DFT results

3C-carborundum, substitutional Br on the C site, charge +1, no free-carrier scattering / PBEsol (partly with r2SCAN force constants) + T-matrix and Boltzmann transport (remark: the same calculation in r2SCAN missed its lab check on dopants that give free carriers; the defect's scattering is probably a little low; may not be converged in the phonon mesh; rough, as it's largely extrapolated to long waves; from a small supercell, whose images affect the defect strongly) / lattice thermal conductivity at 300 K (1e21 defects/cm³): 68.2 W/(m K)
IGZO (space group R3m), substitutional Gd on the In site, ordered model, neutral, averaged over directions / PBEsol (partly with r2SCAN force constants) + T-matrix and Boltzmann transport (remark: the same calculation in r2SCAN missed its lab check; the real, disordered material conducts heat much less well) / lattice thermal conductivity at 300 K (1e17 defects/cm³): 22.7 W/(m K) / lattice thermal conductivity at 300 K (1e18 defects/cm³): 22.7 W/(m K) / lattice thermal conductivity at 300 K (1e19 defects/cm³): 22.5 W/(m K) / lattice thermal conductivity at 300 K (1e20 defects/cm³): 20.7 W/(m K) / lattice thermal conductivity at 300 K (1e21 defects/cm³): 15.1 W/(m K)
β-gallia (space group C2/m), substitutional Gd on the Ga site, octahedral Ga site, neutral, 1e20 defects/cm³, averaged over directions / r2SCAN + T-matrix and Boltzmann transport (remark: this method missed its lab check) / lattice thermal conductivity at 300 K (with only the defect's mass change): 16.6 W/(m K) / lattice thermal conductivity at 300 K (with only the defect's force-constant change): 14.8 W/(m K)